{"compound": "KFeO2", "space_group": "Cc", "method": "DFT-r2SCAN", "D_calc [g/cc]": 2.66, "energy relative to the most stable decomposition products [meV/atom]": 51, "cohesive energy per atom [eV/atom]": 4.55}